Relaxed structures from a DFT study of these cases:
- interstitial O in Nb4N3 (I4/mmm)
- a neutral N vacancy in Nb4N3 (I4/mmm); the lowest of the inequivalent N sites
- O trapped at a vacancy of N in Nb4N3 (I4/mmm); the lowest of the inequivalent N sites
- a neutral Nb vacancy in Nb4N3 (I4/mmm); the lowest of the inequivalent Nb sites
- O trapped at a vacancy of Nb in Nb4N3 (I4/mmm); the lowest of the inequivalent Nb sites
- O migration by the interstitial mechanism in Nb4N3 (I4/mmm); at rest O takes a site of N and pushes that atom out

They can include metastable forms, forms that only their symmetry keeps from distorting, and reference structures, such as a clean host or a free molecule. Many lattices were held, and may come from another functional. Learned potentials proposed many of the starting structures, and made any amorphous part.

A supercell (47 N, 64 Nb and 1 O atoms), relaxed in r2SCAN:
112
Lattice="0 8.8561 8.6763 -8.8561 0 8.6763 8.8561 0 8.6763" pbc="T T T"
N -0.003 0.007 0.016
N -2.187 0.024 2.169
O -0.002 2.213 2.17
Nb -2.201 0.002 4.345
Nb 2.205 0.002 4.346
Nb 0.004 2.22 4.395
Nb -4.423 0.002 6.418
Nb 4.436 0.002 6.418
Nb 0.006 4.442 6.413
N -0.006 2.218 6.524
N 4.418 2.217 6.507
N -2.209 4.425 6.515
N 2.222 4.425 6.515
Nb -2.225 2.21 6.579
Nb 2.212 2.211 6.58
Nb -6.645 0.013 8.669
N 4.423 -0.001 8.675
Nb 6.641 0.011 8.67
Nb -4.427 2.214 8.669
Nb 0 2.214 8.671
Nb 4.425 2.213 8.67
Nb -2.214 4.439 8.683
N -0.003 4.43 8.672
Nb 2.211 4.437 8.683
N 4.423 4.428 8.674
Nb -0.001 6.647 8.675
Nb -6.555 2.214 10.723
Nb 6.55 2.215 10.728
N -6.662 0.023 10.846
N -4.398 2.213 10.843
Nb -2.196 2.215 10.759
N -0.005 2.212 10.845
Nb 2.188 2.214 10.759
N 4.391 2.214 10.842
N -6.66 4.407 10.845
N -2.224 4.444 10.845
N 2.232 4.442 10.845
N -4.431 6.641 10.845
N -0.003 6.607 10.848
N 4.425 6.642 10.845
Nb -2.217 6.672 10.757
Nb 2.212 6.67 10.757
Nb -4.453 0 10.935
Nb 0.004 0.021 10.932
Nb -4.452 4.427 10.934
Nb 0.004 4.405 10.933
Nb 4.459 4.429 10.933
Nb 0.003 8.765 10.961
Nb -2.224 0.002 13.007
Nb 2.227 0.002 13.007
N -6.646 2.215 12.996
Nb -4.431 2.214 13.018
N -2.213 2.215 13.018
Nb 0.003 2.216 13.02
N 2.22 2.215 13.019
Nb 4.437 2.214 13.016
N 6.655 2.215 12.997
Nb -6.653 4.427 13.022
Nb -2.222 4.427 13.008
Nb 2.225 4.427 13.007
Nb 6.657 4.427 13.021
N -6.638 6.645 13.017
Nb -4.425 6.644 13.014
N -2.211 6.64 13.017
Nb 0.003 6.639 13.021
N 2.217 6.64 13.016
Nb 4.43 6.644 13.015
Nb 0.007 0 15.112
Nb -4.42 4.433 15.095
Nb 0.007 4.437 15.111
Nb 4.433 4.433 15.095
Nb 0.006 8.85 15.093
N -0.006 2.218 15.168
N 4.426 2.218 15.182
N -2.207 4.426 15.176
N 2.22 4.426 15.176
N -4.434 6.645 15.184
N -0.006 6.642 15.184
N 4.422 6.645 15.184
N 8.85 6.65 15.185
N -6.636 8.852 15.176
N -2.209 8.853 15.191
N 2.221 8.853 15.191
Nb -2.23 2.211 15.274
Nb 2.218 2.211 15.277
Nb -6.646 6.638 15.272
Nb -2.222 6.64 15.273
Nb 2.209 6.641 15.272
Nb 6.634 6.638 15.273
Nb 0.004 2.213 17.297
Nb -2.215 4.417 17.346
Nb 2.21 4.415 17.346
N -0.003 8.854 17.349
N -0.003 4.419 17.37
N 4.428 4.428 17.351
Nb -4.427 6.641 17.352
Nb -0.001 6.636 17.35
Nb 4.428 6.642 17.352
Nb -2.215 8.846 17.36
Nb 2.211 8.847 17.36
N -4.428 8.855 17.351
Nb -2.217 6.614 19.433
Nb 2.211 6.616 19.434
N -2.187 4.405 19.522
N -0.003 6.674 19.524
N -2.225 8.842 19.522
N 2.232 8.843 19.522
Nb 0.004 4.516 19.643
Nb 4.46 8.855 19.611
N -2.211 6.646 21.693
Nb 0.003 6.643 21.698
N -2.207 8.852 23.853

A supercell (47 N, 64 Nb and 1 O atoms), relaxed in r2SCAN:
112
Lattice="0 8.8561 8.6763 -8.8561 0 8.6763 8.8561 0 8.6763" pbc="T T T"
N -2.201 -0.001 2.158
N 2.204 -0.001 2.158
N 0.001 2.203 2.158
Nb 0.001 0 2.354
Nb -2.212 0 4.335
Nb 2.214 0 4.335
Nb 0.001 2.213 4.335
Nb -4.433 -0.001 6.418
Nb 0.001 0 6.42
Nb 4.435 -0.001 6.418
Nb 0.001 4.434 6.417
N -6.652 0 6.516
N -2.217 0 6.505
N 2.219 0 6.505
N -4.427 2.214 6.506
N 0.001 2.218 6.505
N -2.213 4.428 6.505
Nb -2.212 2.213 6.588
Nb 2.213 2.212 6.587
O -8.855 0 8.676
N -4.429 0 8.675
Nb -2.215 0 8.675
N 0.001 0 8.675
Nb 2.217 0 8.675
N 4.431 0 8.675
Nb 6.579 0 8.675
Nb -4.421 2.223 8.675
Nb 0.001 2.215 8.675
Nb 4.424 2.223 8.675
N -4.427 4.428 8.675
Nb -2.222 4.422 8.675
N 0.001 4.43 8.675
Nb 2.224 4.423 8.675
N 4.429 4.428 8.675
Nb 0.002 6.577 8.675
Nb -6.642 2.212 10.748
Nb 6.644 2.212 10.747
Nb -2.212 6.642 10.748
Nb 2.214 6.642 10.747
N -4.427 2.215 10.845
Nb -2.212 2.211 10.763
N 0.001 2.219 10.846
Nb 2.213 2.211 10.763
N 4.428 2.216 10.845
N -6.64 4.428 10.845
N -2.213 4.427 10.845
N 2.216 4.427 10.845
N 6.643 4.428 10.845
N -4.427 6.642 10.845
N 4.429 6.642 10.845
N 0.001 6.654 10.835
Nb -4.433 0.001 10.933
Nb 0.002 0.001 10.93
Nb 4.436 0.001 10.933
Nb -4.427 4.429 10.932
Nb 0.001 4.435 10.933
Nb 4.43 4.429 10.932
Nb -2.212 0 13.016
Nb 2.214 0 13.016
N -6.641 2.214 13.008
Nb -4.427 2.222 13.013
N -2.213 2.214 13.019
Nb 0.001 2.213 13.016
N 2.215 2.214 13.019
Nb 4.429 2.222 13.014
N 6.643 2.214 13.008
Nb -6.633 4.428 13.013
Nb -2.221 4.428 13.014
Nb 2.223 4.428 13.014
Nb 6.635 4.428 13.014
N -6.641 6.642 13.019
Nb -4.427 6.634 13.013
N -2.213 6.642 13.008
Nb 0.001 6.643 13.011
N 2.215 6.642 13.008
Nb 4.429 6.634 13.014
N 6.643 6.642 13.019
Nb 0.001 0 14.997
Nb -4.427 4.428 15.095
Nb 0.001 4.421 15.094
Nb 4.429 4.428 15.095
N -2.202 0 15.192
N -4.428 2.214 15.182
N 0.001 2.202 15.192
N -6.64 4.428 15.182
N -2.214 4.429 15.182
N 2.216 4.428 15.182
N -4.427 6.641 15.182
N 0.001 6.637 15.181
N 4.428 6.641 15.182
N -8.855 6.653 15.192
Nb -2.212 2.213 15.28
Nb 2.214 2.213 15.279
Nb -6.642 6.643 15.28
Nb -2.212 6.644 15.264
Nb 2.213 6.644 15.264
Nb 6.644 6.643 15.279
Nb -0.001 2.279 17.352
Nb -2.222 4.433 17.352
N 0.001 4.426 17.352
Nb 2.224 4.434 17.352
Nb -4.422 6.633 17.352
Nb 0.001 6.64 17.352
Nb 4.423 6.633 17.352
Nb -6.576 8.854 17.352
Nb -2.212 6.643 19.44
Nb 2.213 6.643 19.439
N 0.001 6.639 19.522
N -2.217 8.855 19.522
N 2.22 8.855 19.522
Nb 0.001 4.423 19.609
Nb 0.001 6.643 21.692

A supercell (48 N, 63 Nb and 1 O atoms), relaxed in r2SCAN:
112
Lattice="0 8.8561 8.6763 -8.8561 0 8.6763 8.8561 0 8.6763" pbc="T T T"
N -2.213 0.003 2.179
N 2.215 0.003 2.179
N 0 2.225 2.205
Nb 0.001 0.014 2.259
Nb -2.184 0.016 4.344
Nb 2.185 0.017 4.344
Nb 0.001 2.091 4.407
Nb -4.427 -0.001 6.454
N -2.209 0.022 6.512
N 2.211 0.022 6.512
N -4.407 2.217 6.512
N 0 2.209 6.524
N 4.407 2.217 6.512
N -2.218 4.429 6.524
N 2.219 4.429 6.524
N 0 6.647 6.523
Nb -2.172 2.257 6.573
Nb 2.173 2.256 6.574
Nb 0 2.262 8.629
Nb -2.166 4.428 8.629
Nb 2.167 4.428 8.628
Nb 0 6.595 8.628
Nb -6.65 0.011 8.682
N -4.428 0.001 8.668
N 0 0.012 8.665
N 4.428 0.001 8.668
Nb 6.651 0.011 8.682
Nb -4.439 2.223 8.682
Nb 4.44 2.223 8.682
N -4.416 4.429 8.665
N 4.417 4.429 8.664
N 0 8.845 8.664
N 0 4.429 8.756
Nb -6.653 2.226 10.7
Nb 6.653 2.226 10.699
Nb -2.21 2.218 10.76
N 0 2.207 10.81
Nb 2.21 2.218 10.76
N -2.22 4.428 10.81
N 2.222 4.428 10.81
Nb -2.21 6.638 10.76
N 0 6.649 10.81
Nb 2.21 6.638 10.76
N -4.43 2.214 10.856
N 4.43 2.214 10.856
N -6.656 4.43 10.88
Nb -4.442 4.428 10.936
Nb 4.443 4.428 10.936
N 6.657 4.43 10.88
N -4.43 6.641 10.855
N 4.43 6.641 10.855
Nb 0.001 4.429 10.975
N -6.653 2.226 12.993
Nb -4.443 2.243 13.02
N -2.223 2.204 13.006
Nb 0.001 2.213 13.001
N 2.224 2.204 13.006
Nb 4.446 2.245 13.021
N 6.655 2.226 12.992
Nb -2.215 4.428 13.001
Nb 2.215 4.428 13.001
Nb -4.443 6.613 13.02
Nb 0.001 6.644 13.001
Nb 4.445 6.612 13.02
N -2.223 6.651 13.006
N 2.224 6.651 13.006
Nb -6.519 4.428 13.083
Nb 6.519 4.428 13.082
Nb 0 0.035 15.075
Nb -4.393 4.428 15.075
Nb 0.001 4.428 15.056
Nb 4.394 4.428 15.076
Nb 0.001 8.821 15.076
Nb 4.429 8.855 15.131
Nb -2.226 2.203 15.249
N 0 2.234 15.178
Nb 2.226 2.203 15.248
N -2.193 4.429 15.178
N 2.194 4.429 15.178
Nb -6.684 6.601 15.25
N -4.449 6.638 15.188
N 0 6.621 15.178
N 4.449 6.638 15.188
Nb 6.684 6.601 15.25
Nb -2.227 6.656 15.248
Nb 2.227 6.656 15.249
N -6.645 8.836 15.188
N 6.646 8.836 15.188
N 0 4.43 17.232
Nb 0 2.214 17.347
Nb -2.215 4.429 17.347
Nb 2.215 4.429 17.347
Nb 0 6.644 17.346
Nb -4.418 6.634 17.357
Nb 4.418 6.634 17.358
Nb -2.205 8.846 17.357
Nb 2.206 8.846 17.357
Nb 0.001 4.422 19.419
Nb -2.204 6.633 19.377
Nb 2.204 6.633 19.377
N -2.212 8.855 19.532
N 2.214 8.855 19.532
N 0 6.625 19.555
Nb 0.001 8.841 19.613
Nb -4.426 8.855 19.556
Nb 4.428 8.855 19.556
O 0 4.428 21.592
N -2.201 6.63 21.669
N 2.203 6.63 21.669
Nb -2.184 8.84 21.697
Nb 2.184 8.839 21.697
Nb 0.001 6.765 21.758

A supercell (48 N, 63 Nb and 1 O atoms), relaxed in r2SCAN:
112
Lattice="0 8.8561 8.6763 -8.8561 0 8.6763 8.8561 0 8.6763" pbc="T T T"
N -2.217 0.002 2.179
N 2.21 0.001 2.179
N 0.003 2.224 2.191
Nb -0.003 0.01 2.267
Nb -2.195 0.015 4.345
Nb 2.194 0.015 4.346
Nb -0.002 2.186 4.409
Nb -4.43 0 6.447
Nb 4.426 0 6.447
N -2.215 0.019 6.511
N 2.211 0.02 6.511
N -4.406 2.215 6.51
N 0 2.222 6.528
N 4.407 2.215 6.51
N -2.208 4.427 6.529
N 2.205 4.427 6.529
N 0 6.633 6.53
Nb -2.175 2.251 6.576
Nb 2.175 2.252 6.576
Nb 0.001 2.19 8.62
Nb -2.237 4.428 8.62
Nb 2.236 4.427 8.62
Nb -0.001 6.664 8.62
Nb -6.64 0.013 8.681
N 0.001 0.019 8.676
N 4.429 -0.001 8.68
Nb 6.641 0.013 8.681
Nb -4.442 2.212 8.681
Nb 4.44 2.212 8.681
N -4.406 4.427 8.677
N 4.407 4.427 8.677
N 0.001 8.834 8.677
O 0 4.427 8.799
Nb -6.647 2.22 10.701
Nb 6.653 2.221 10.701
Nb -2.208 2.217 10.763
N 0.001 2.219 10.796
Nb 2.211 2.218 10.762
N -2.211 4.428 10.796
N 2.205 4.428 10.796
Nb -2.209 6.638 10.762
N 0.001 6.636 10.797
Nb 2.212 6.638 10.762
Nb -4.433 0.002 10.914
Nb 4.425 0 10.914
N -4.428 2.216 10.855
N 4.432 2.214 10.855
N -6.655 4.425 10.869
Nb -4.441 4.429 10.942
Nb 4.434 4.429 10.943
N 6.641 4.426 10.87
N -4.429 6.643 10.855
N 4.432 6.644 10.855
Nb -0.002 4.427 11.051
N -6.651 2.221 12.996
Nb -4.445 2.232 13.022
N -2.227 2.203 13.014
Nb -0.001 2.21 12.992
N 2.223 2.203 13.014
Nb 4.441 2.233 13.022
N 6.647 2.221 12.996
Nb -2.219 4.428 12.992
Nb 2.216 4.428 12.992
Nb -4.445 6.624 13.022
Nb -0.001 6.645 12.992
Nb 4.442 6.623 13.022
N -2.227 6.653 13.014
N 2.223 6.653 13.014
Nb -6.614 4.428 13.086
Nb 6.616 4.428 13.086
Nb -0.002 4.427 15.04
Nb -0.002 0.039 15.098
Nb -4.39 4.428 15.097
Nb 4.386 4.428 15.098
Nb -0.002 8.816 15.097
N 0.001 2.237 15.167
N -2.192 4.427 15.167
N 2.188 4.427 15.167
N -4.449 6.641 15.187
N 0.001 6.618 15.168
N 4.449 6.641 15.187
N -6.645 8.834 15.186
N 6.641 8.835 15.186
Nb -2.226 2.201 15.261
Nb 2.228 2.2 15.262
Nb -6.681 6.602 15.253
Nb 6.681 6.603 15.253
Nb -2.226 6.653 15.261
Nb 2.228 6.654 15.261
Nb 0 2.21 17.341
Nb -2.216 4.427 17.341
N 0.003 4.426 17.251
Nb 2.219 4.427 17.341
Nb -0.001 6.644 17.341
Nb -4.415 6.642 17.358
Nb 4.415 6.643 17.358
Nb -2.215 8.841 17.358
Nb 2.215 8.842 17.358
N -4.427 8.855 17.356
Nb -2.203 6.631 19.377
Nb 2.208 6.63 19.378
Nb -0.011 4.435 19.526
N 0.002 6.638 19.547
N -2.218 8.851 19.532
N 2.211 8.852 19.532
Nb -0.003 8.846 19.618
N 0 4.427 21.652
N -2.209 6.635 21.673
N 2.205 6.635 21.673
Nb -2.197 8.841 21.698
Nb 2.195 8.84 21.698
Nb -0.002 6.667 21.763
